DFT results

Na2MgZrSe4 [P2/m], +1% biaxial strain in the (010) plane, other dimensions held by HSE06 → computed band gap 1.50 eV
Ba2Ag [Amm2, #38] by r2SCAN → density of states within about 0.2 eV of the Fermi level 0.869 states/eV per atom, mean Fermi velocity 3.487 10⁵ m/s, Drude plasma energy (mean over directions) 2.798 eV, resistivity times mean free path, ρλ (mean over directions) 27.45 10⁻¹⁶ Ω m²
GeSi3C6 [Cm, #8], under 5 GPa pressure by r2SCAN → longest distance from Si to its first shell of neighbours 1.929 Å, change in volume -2.225 %
Ag2Zn [I4/mmm, #139], +1.2% (100) biaxial strain by r2SCAN → computed band gap 0.00 eV
Sr2Mg2SiGe [P4mm, #99], -0.75% [110] uniaxial strain by SCAN → density of states within about 0.2 eV of the Fermi level 0.052 states/eV per atom, energy relative to the unstrained cell 0.390 meV/atom, uniaxial stress, positive in tension -0.653 GPa
MgCd3Rh4Ge2 [Cm, #8] by r2SCAN → mean distance from Mg to its 6 nearest neighbours 2.851 Å, mean distance from Cd to its 6 nearest neighbours 2.852 Å
Ag2Se [Cmcm, #63] by evGW0@r2SCAN → computed smallest direct gap 1.214 eV [observed: Ag2Se (P212121): band gap 0.08 eV (293 K)]
Ag2In [Cmcm, #63], +0.75% (001) biaxial strain by PBEsol (remark: doubtful: the k-mesh, or the interpolation on it, may be too coarse; without LO-TO splitting) → highest zone-center phonon 167 cm-1
Ta2Co [I4/mcm, #140], -3% (001) biaxial strain by BEEF-vdW → density of states within about 0.2 eV of the Fermi level 0.846 states/eV per atom, energy relative to the unstrained cell 39.83 meV/atom, mean in-plane stress, positive in tension -13.94 GPa
RbKO2 [C2/c, #15], +1.5% [001] uniaxial strain by HSE06 → longest distance from K to its first shell of neighbours 2.886 Å, mean transverse strain -0.469 %
SrCaO2 [P4/mmm] by PET-OMat-S+D3(BJ) (machine-learned potential) → energy relative to the R-3m structure 24.99 meV/atom
YGaF6 [Fm-3m, #225] by PBEsol → mean electronic relative permittivity 2.060, long-wavelength refractive index (mean over directions) 1.435, birefringence (extraordinary less ordinary index) 0.000